DFT results

compound; space group; case; theory; remark; result
hydroxylated monoclinic HfO2(-111), with 2.3 terminal OH and 2.3 bridging OH per nm²; -; "surface Hf atom (bonded to 6 O, and to O of the adsorbate; 1.5 Å below the adsorbate-free surface's top heavy atom) beside the adsorbed product of the step O-H* + Hf(MeCp)2Me(OMe) → O-Hf(MeCp)2(OMe)* + CH4, coverage 0.76 per nm²"; PBEsol ΔSCF on r2SCAN+rVV10 geometries; "its lab check passed, but had no case like this; the product may have lower forms; less sure for a transition metal in a compound"; core-level Hf 4f7/2 binding-energy shift (relative to the substrate's own line) 0.16 eV
H transfer to the surface ((CH₃)₃CN* → CH₃C(CH₂)(CH₃)N* + H*) on the Si-terminated (112) slab of tetragonal MoSi₂ with a preadsorbed N layer of 7.3 atoms nm⁻²; -; 1.24 nm² cell; RPBE//rev-vdW-DF2; "the surface itself rearranges; the layer rearranges into a higher form than its reference, and a lower one may exist; the layer has a lower arrangement that the search missed; may include a further rebuilding of the surface"; reverse activation barrier from the separately adsorbed products 2.18 eV
addition of neutral HF to [NbF₄(OH)(H₂O)] yielding [NbF₅(H₂O)₂] in aqueous medium; -; -; PBE0-D3(BJ)/SMD//B3LYP-D4 with 12 explicit outer waters; "not checked against measurements, and ωB97M-V/SMD's mean absolute error on binding constants is 1.8 log units; a species often fell apart among outer waters"; log10 of the equilibrium constant at 25 °C -2.6
Ta₂O₅ in the amorphous state; -; one He atom, at one cell's bottleneck, in a ring of 7 Ta and 7 O atoms, centred 1.73 Å from the nearest atom of the undisturbed glass, closest contact He to O 2.09 Å, at the transition state; r2SCAN+rVV10; a learned potential made the glass; "harmonic wavenumber of the guest with the glass held still (highest mode) 670 cm-1; harmonic wavenumber of the guest with the glass held still (2nd highest mode) 340 cm-1"
reaction Ir(MeCp)(chd)* → Ir(chd)* + (MeCp)* on Ir(111) precovered with 3.7 NH per nm²; -; 1.61 nm² cell, chd: 1,3-cyclohexadiene; optB88-vdW//rev-vdW-DF2; "the same calculation in rev-vdW-DF2 missed its lab check on clean surfaces' barriers; the search may have missed a lower arrangement of the layer; the clean surface's value is doubtful; DFT didn't follow the whole path; it binds differently on the clean surface"; energy of the transition state less that on the clean surface, both relative to the gas 0.80 eV
SiHCl adsorbed on Co(0001); -; -; rev-vdW-DF2; some starts fell apart, so it may be short-lived; "shortest bond from adsorbate Si to surface Co 2.23 Å; shortest bond from adsorbate Cl to surface Co 2.50 Å; Si-H bond length within the adsorbate 1.50 Å; Si-Cl bond length within the adsorbate 2.22 Å"
polar orthorhombic (Pca21) HfO₂ with Ti on 6.25% of the cation sites; -; (111) film at +3% biaxial strain, one quasi-random Hf30Ti2O64 cell, single domain, axis 1 the long one and 3 along the polarization as counted from fluorite; DFT-LDA; "not checked against measurements; linear only in small strains"; "elastic constant C44 80 GPa; elastic constant C55 29 GPa; elastic constant C66 102 GPa"
gas-phase dissociation NiCl2(NCMe)⁺ → NiCl2⁺ + MeCN; -; NCMe: acetonitrile; ωB97M-V//ωB97X-D3(BJ); "not checked against measurements; spin-contaminated; a ground state's spin is unsure"; dissociation energy at 0 K 2.84 eV
LaNiP; P6₃/mmc, no. 194; r2SCAN structure; r2SCAN + Boltzmann transport with a constant mean free path; "this method missed its lab check; the bands' parts of the mean Hall coefficient nearly cancel, so unequal scattering could change even its sign; so anisotropic that a polycrystal's value can lie far from the mean"; "ordinary weak-field Hall coefficient at 295 K (negative if electron-like) (field along a) 0.672 ×10⁻¹⁰ m³/C; ordinary weak-field Hall coefficient at 295 K (negative if electron-like) (field along c) 0.014 ×10⁻¹⁰ m³/C; ordinary weak-field Hall coefficient at 295 K (negative if electron-like) (averaged over directions) 0.453 ×10⁻¹⁰ m³/C"
Cu; Fm3̄m, no. 225; pair of substitutional silicon (replacing copper) and interstitial carbon atoms, 108-site supercell; DFT (r2SCAN); "not checked against measurements; only an order of magnitude, with no vibrational entropy"; "log10 of the equilibrium pairing constant (the pairs' concentration over the product of the lone atoms', all per host atom, in dilute solution at 100 °C) 2.0; log10 of the equilibrium pairing constant (the pairs' concentration over the product of the lone atoms', all per host atom, in dilute solution at 400 °C) 1.7"
4H-SiC; -; Ge replacing C (GeC), 4H polytype, hexagonal (h) C site, neutral, 1e20 defects/cm³, averaged over directions; r2SCAN + T-matrix and Boltzmann transport; this method missed its lab check; "lattice thermal conductivity at 300 K (free paths limited by boundaries to 20 nm) 24.5 W/(m K); lattice thermal conductivity at 300 K (free paths limited by boundaries to 100 nm) 51.2 W/(m K); lattice thermal conductivity at 300 K (free paths limited by boundaries to 1000 nm) 88.5 W/(m K)"
single W atom on suspended graphene with a hexavacancy (one C6 ring missing) whose 6 rim atoms are each saturated with one F; -; -; HSE06+rVV10 on r2SCAN+rVV10 geometries; "not checked against measurements; a trap on the path costs more to leave; the highest hop lies on one face, not in the crossing; assumes that the spin changes freely"; barrier to pass through the sheet from where it lands 1.82 eV
Cl-atom loss on electron ionization of gaseous MoCl₂ (products: MoCl⁺ + Cl + 2 e⁻); -; -; PBE0-D3(BJ)//ωB97X-D3(BJ); not checked against measurements; thermochemical threshold energy at 0 K 12.03 eV
Mo₂IrB₂; Pnnm, no. 58; r2SCAN structure, axes c < a < b; PBEsol + Boltzmann transport with a constant mean free path; "the same calculation in r2SCAN missed its lab check; the mean Hall coefficient's sign depends on the scattering that is assumed"; "ordinary weak-field Hall coefficient at 295 K (negative if electron-like) (field along a) -2.32 ×10⁻¹⁰ m³/C; ordinary weak-field Hall coefficient at 295 K (negative if electron-like) (field along b) -1.24 ×10⁻¹⁰ m³/C; ordinary weak-field Hall coefficient at 295 K (negative if electron-like) (field along c) 3.38 ×10⁻¹⁰ m³/C; ordinary weak-field Hall coefficient at 295 K (negative if electron-like) (averaged over directions) -0.062 ×10⁻¹⁰ m³/C"
non-crystalline In–Ga–Zn oxide with [In]:[Ga]:[Zn] = 4:1:1; -; "O atom (bonded to 3 In and 1 Zn; 2.57 Å from the defect) at an O vacancy holding one H (charge -1; as H on metal; the missing O was bonded to 4 In; nearest metals Ga at 1.7 Å, In at 1.7 Å, In at 1.8 Å, In at 3.2 Å and Zn at 3.6 Å)"; HSE06 on r2SCAN geometries; "such values missed their lab check; a learned potential made the glass; it may ionize in a larger cell; metals trap two of the electrons, and in HSE06 such forms are almost never as stable as charge +1"; quadrupole coupling C_Q of ¹⁷O 1.59 MHz
As₂Se₃ in the amorphous state; -; reaction As-As + H2O → As-OH + H-As of one molecule with one As-As bond, at one 2.52 Å bond picked for a low transition state, with the attacked As bonded to 2 Se and 1 As, and the leaving As to 2 Se and 1 As at angles of 86° and 96° to the bond, before the molecule comes; r2SCAN+rVV10; a learned potential made the glass; "Bader charge of the attacked As 0.39 e; Bader charge of the leaving As 0.36 e"
dissociation of ZrCl(NH₂) into Zr(NH₂) and Cl in the gas phase; -; -; ωB97M-V//ωB97X-D3(BJ); "not checked against measurements; a ground state's spin is unsure"; bond dissociation energy at 0 K 5.13 eV
freestanding 6-cation-layer (2̄01) slab cleaved from bulk C2/m β-Ga₂O₃; -; indexed on a 12.2 × 3.0 × 5.8 Å cell, at +2% biaxial strain, bare; r2SCAN+rVV10; not checked against measurements; "mean bond length of O bound to 3 cations (at the surface) 1.90 Å; mean Bader charge of O bound to 3 cations (at the surface) -1.26 e; mean bond length of O bound to 4 cations (at the surface) 2.06 Å; mean Bader charge of O bound to 4 cations (at the surface) -1.31 e"
O interstitial in 3:1:1 (In:Ga:Zn) amorphous In-Ga-Zn oxide; -; charge 0, as a peroxide ion, with O bonded to Zn at 2.01 Å, Zn at 2.01 Å, Zn at 2.09 Å, and O bonded to Zn at 1.95 Å, In at 2.42 Å, Zn at 2.46 Å; DFT (r2SCAN); a learned potential made the glass; "O-O bond length 1.494 Å; highest harmonic wavenumber of the defect's atoms, with the host held 857 cm-1; mean Bader charge of that O -0.71 e"
Si; Fd-3m; cleavage through a sheet of interstitial H in the (111) plane, 1.95 H per nm² or 1 per 4 primitive cells of the plane, neutral cell, cut between atomic planes 2.36 Å apart; DFT (r2SCAN); may be of another magnetic state; traction (at a rigid opening of 2.2 Å) 2.01 GPa
Cl atom transfer from adsorbed SiHCl₂ to the Si-terminated Mo₅Si₃(110) surface, leaving SiHCl*; -; -; r2SCAN+rVV10//rev-vdW-DF2; not checked against measurements; reaction energy (each species adsorbed separately) -0.18 eV
scission of AlHI₂* into AlHI* and I* on γ-TiAl(110) terminated by Al; -; -; r2SCAN+rVV10//rev-vdW-DF2; "this method puts whole depositions too far uphill; the slab's lower magnetic state isn't used"; reaction energy (each species adsorbed separately) 0.25 eV
substitutional nitrogen impurity (N_O) in amorphous InGaZnO₄ prepared by melt quenching at 270 K/ps; -; at an O site originally bonded to Ga at 1.89 Å, Zn at 2.04 Å, Zn at 2.04 Å, Zn at 2.10 Å; DD-PBE0; "a learned potential made the glass; not checked against measurements, and a related check on crystals missed; one site in one model; may include the glass's own relaxation"; "transition level below conduction band (+1/-1) 1.10 eV; transition level above valence band (+1/-1) 2.29 eV"
non-crystalline In–Ga–Zn oxide with [In]:[Ga]:[Zn] = 5:1:6; -; "O atom (bonded to 3 In; 2.36 Å from the defect) at interstitial H (charge -1; as a hydroxyl; nearest metals Zn at 2.4 Å, In at 2.6 Å, In at 2.8 Å, In at 2.9 Å and In at 3.1 Å)"; DFT (r2SCAN); "not checked against measurements; a learned potential made the glass; metals trap two of the electrons, and in HSE06 such forms are almost never as stable as charge +1; includes a lasting rearrangement of the glass; without the cell's charged background, about 0.2 eV higher per unit of positive charge; with the core hole its sign may differ"; "initial-state O 1s binding-energy shift (relative to its element's mean in the defect-free film) -0.86 eV; initial-state O 1s binding-energy shift (relative to the same atom without the defect) -0.51 eV"